Computed values

Formula  Case  Functional  Remark  Charge state stable throughout the band gap of GaAs [e]
regular As-As bond near the Al2O3/As-terminated GaAs(001) interface  1.5 Å into the GaAs from interface 2, the lower As-terminated (001) face of GaAs against Al2O3, at a site bonded to 1 Al + 1 As + 2 Ga  DFT-r2SCAN  one site in one model; shallow levels aren't counted; a lower state of another sort isn't counted  0.00